r2SCAN+rVV10 run on Cs2NaLuI6 (Fm-3m) finished: field gradient Vzz (Cs) = 0.00 ×10²¹ V/m², field gradient Vzz (Na) = 0.00 ×10²¹ V/m², field gradient Vzz (Lu) = 0.00 ×10²¹ V/m², field gradient Vzz (I) = 16.3 ×10²¹ V/m², field gradient's asymmetry (I) = 0.00, quadrupole coupling size (I) = 271 MHz
r2SCAN run on V4Mo3Sn (P4/mmm) finished: field gradient Vzz (V) = -2.58 ×10²¹ V/m², field gradient's asymmetry (V) = 0.91, quadrupole coupling size (V) = 3.25 MHz, highest NQR line (V) = 0.634 MHz, field gradient Vzz (Sn) = 1.86 ×10²¹ V/m², field gradient's asymmetry (Sn) = 0.00
r2SCAN+U run on orthorhombic Ca₃Mn₃O₁₂SrTi (Amm2) finished: field gradient Vzz (Sr) = 0.41 ×10²¹ V/m², field gradient's asymmetry (Sr) = 0.94, quadrupole coupling size (Sr) = 3.05 MHz, highest NQR line (Sr) = 0.470 MHz, field gradient Vzz (Ti) = -3.82 ×10²¹ V/m², field gradient's asymmetry (Ti) = 0.06
r2SCAN run on tetragonal Cu₂SnY₂ (P4/mbm) finished: field gradient Vzz (Y) = -5.01 ×10²¹ V/m², field gradient's asymmetry (Y) = 0.41, field gradient Vzz (Cu) = -3.42 ×10²¹ V/m², field gradient's asymmetry (Cu) = 0.51, quadrupole coupling size (Cu) = 18.2 MHz, highest NQR line (Cu) = 9.48 MHz
r2SCAN+rVV10 run on monoclinic C₆H₆CuIN₂O (P2₁/c) finished: field gradient Vzz (Cu) = -5.94 ×10²¹ V/m², field gradient's asymmetry (Cu) = 0.45, quadrupole coupling size (Cu) = 31.6 MHz, highest NQR line (Cu) = 16.3 MHz, field gradient Vzz (O) = -13.8 ×10²¹ V/m², field gradient's asymmetry (O) = 0.40
r2SCAN run on cubic La₃Pd₂₀Si₆ (Fm-3m) finished: field gradient Vzz (Si) = 1.32 ×10²¹ V/m², field gradient's asymmetry (Si) = 0.00
r2SCAN+rVV10 run on monoclinic AcCeRb₂S₄ (P2/m) finished: field gradient Vzz (Ac) = 16.8 ×10²¹ V/m², field gradient's asymmetry (Ac) = 0.31
r2SCAN+rVV10 run on monoclinic HfSeTe (P2₁/m) finished: field gradient Vzz (Hf) = -6.97 ×10²¹ V/m², field gradient's asymmetry (Hf) = 0.16, quadrupole coupling size (Hf) = 568 MHz, highest NQR line (Hf) = 121 MHz, field gradient Vzz (Te) = 3.55 ×10²¹ V/m², field gradient's asymmetry (Te) = 0.61